## monoclinic HfO2 (space group P21/c), Al on Hf's site next to Nb on Hf's site, charge +1, spin 1/2, about C1 symmetry
HSE results
remark: a lower, rearranged state exists
net spin on all the Al atoms: -0.01 electrons
net spin on all the Hf atoms: -0.02 electrons
net spin on all the Nb atoms: 0.00 electrons
net spin on all the O atoms: 1.03 electrons

## 2H-WS2 (P63/mmc) with Fe on 4.17% of the W sites (7.7×10²⁰ cm⁻³), bulk layered crystal, periodic array of neutral dopants, at the undoped r2SCAN+rVV10 lattice, site symmetry -6m2, no spin-orbit coupling
TASK on r2SCAN+rVV10 geometries results
remark: not checked against measurements; another form is close in energy, and other methods may prefer it
shift on doping of the lowest level into which the conduction band edge splits (majority spin): 0.059 eV
spectral weight of the lowest level into which the conduction band edge splits (majority spin): 64 %
shift on doping of the second-lowest level into which the conduction band edge splits (majority spin): 0.222 eV
spectral weight of the second-lowest level into which the conduction band edge splits (majority spin): 22 %

## initially bare Si0.5Ge0.5(100), with buckled dimers (p(2×2)), after adsorbing 6.5 Cl per nm², 1.23 nm² cell
rev-vdW-DF2//r2SCAN+rVV10 results
remark: one random arrangement of the alloy; r2SCAN+rVV10 missed its lab check on level shifts
shift of the vacuum level from the unmodified surface (against the potential deep in the slab): 1.09 eV

## bare (0001)-oriented cobalt surface, surface Co atom (bonded to H and 9 Co; level with the adsorbate-free surface's top heavy atom; one of 2 alike) beside reacted SiH3Cl (split into ClH2Si (on Co) and H (on Co)), adsorbate coverage of 1.19 per nm²
r2SCAN ΔSCF on r2SCAN+rVV10 geometries results
remark: its lab check passed, but had no case like this; its calibration, in a metal, may not carry over; other products may be lower; about the mean of a spin-split line
core-level Co 2p3/2 binding energy (from the Fermi level, calibrated to one measured line): 778.39 eV

## Si substituting for Ti at the Σ3 (112)[1-10] symmetric tilt grain boundary in rock-salt TiN, solute swapped for a Ti atom 1.8 Å from the plane of the boundary, one per 0.88 nm² of boundary area
r²SCAN results
remark: not checked against measurements
segregation energy from a substitutional site in bulk TiN (negative if bound): -0.09 eV

## Ni-terminated δ-Ni2Si(100) with Sc substituted for one Si atom 3.1 Å below the surface, cell edges b₀ < a₀ < c₀
rev-vdW-DF2 results
remark: this method missed its lab check on pure metals; run without spin, though it may be magnetic; metastable, as a structure with a displaced host atom lies lower
segregation energy (from the like site 3.5 Å deep, negative if this site is favored): -0.01 eV

## amorphous GaZnO_x (Ga/Zn = 1/5), Ga atom (bonded to 4 O; 3.56 Å from the defect) at interstitial H (charge -1; as H on metal; nearest metals Zn at 1.6 Å, Zn at 1.7 Å, Ga at 3.3 Å, Zn at 3.4 Å and Zn at 3.5 Å)
r²SCAN results
remark: such values missed their lab check; a learned potential made the glass; usually not the lowest form at this charge; includes a lasting rearrangement of the glass
quadrupole coupling C_Q of ⁷¹Ga: 31.9 MHz
field-gradient asymmetry η: 0.87

## the gas-phase protolysis Co(CH2CHCH2)(CO)3 + HI → CoI(CO)3 + CH3CHCH2
PBE0-D3(BJ) on a saddle from the learned potential OrbMol-v2 results
remark: not checked against measurements; DFT didn't confirm this saddle
transition-state electronic energy relative to the separated reactants (triplet path): 79.8 kJ/mol

## bare amorphous InGaZnO4, band of the rock of CH3 bonded to Ga (mixed with the rock of CH3 bonded to Al; 2 modes per cell) at the reacting site before the step AlMe2* → AlMe* + Me* (earlier: AlMe3 monomer dissociates at its bond to Me), 1.2 nm² cell
GGA-PBEsol results
remark: not checked against measurements; one small patch, and a learned potential made the glass
infrared intensity (per cell, field normal to the surface): 2.1 km/mol

## otherwise clean GaN(10-10) surface, reaction N2H4(g) + H* → N2H3* + H2(g) (exchange with a surface group; the molecule's H atom bonds to the surface group's H atom, and the rest of the molecule stays on the surface) at a surface Ga atom, 1.32 nm² supercell
RPBE//r2SCAN+rVV10 results
remark: not checked against measurements
activation barrier (from the adsorbed state): 1.81 eV
transition-state energy (relative to the separated reactants): 0.58 eV
reverse barrier (from the adsorbed products): 0.52 eV

## HfZrO4 (space group Pc), Ag on Hf's site, net spin 1 μB at charge -2 and 0 μB at charge -3
HISS results
remark: such values missed their lab check
emission width at 0 K (electron capture at charge -2): 0.60 eV

## aqueous cleavage of the Si-B bond of SiH2(OH)-BH3⁻ (a cluster model of boron-doped silicon) by HF2⁻ with NH4⁺, 3 extra explicit H2O, [preassociated etchant] = 1 M, direct route, no adduct
PBE0-D3(BJ)/SMD//B3LYP-D4 results
remark: this method missed its lab check
Gibbs energy of the reactant complex relative to the separated reactants (25 °C): 16.8 kJ/mol
Gibbs energy of the first transition state relative to the separated reactants (H transfer, 25 °C): 83.4 kJ/mol
Gibbs energy of the intermediate relative to the separated reactants (with the bond whole, 25 °C): 38.9 kJ/mol
Gibbs energy of the product complex relative to the separated reactants (25 °C): -79.9 kJ/mol

## wurtzite CdSe, argon interstitial
HSE results
remark: a lower state may be missing; this method missed its lab check
only stable charge: 0.00 e

## adsorbed Ru(acac)2(CO)2 → adsorbed Ru(acac)(CO)2 + adsorbed acac on Ru(10-15) pre-covered by CH3 at 4.1 nm⁻², 1.69 nm² cell, acac: acetylacetonate
rev-vdW-DF2 results
remark: DFT didn't follow the whole path
Ru-O distance in the transition state (breaking bond): 2.26 Å
magnitude of the transition state's imaginary frequency (rigid slab): 50 cm-1
net Bader charge on the adsorbate in the transition state: -1.49 e
zero-point correction to the forward barrier: -0.02 eV

## bare AlAs(001)-c(4×4)β, reaction GaCl(g) → GaCl* (adsorption of a growth species), cell area 1.28 nm²
r2SCAN+rVV10 results
remark: not checked against measurements; a bond of the slab itself opens
adsorption energy (negative if bound): -1.19 eV

## MoOCl4* + SiI3* → MoOCl3* + SiClI3* on the Mo/Si-terminated tetragonal MoSi2(110) surface
rev-vdW-DF2 results
remark: this method missed its lab check; close to its periodic image, so may depend on the cell's size
activation barrier from the separately adsorbed reactants: 0.98 eV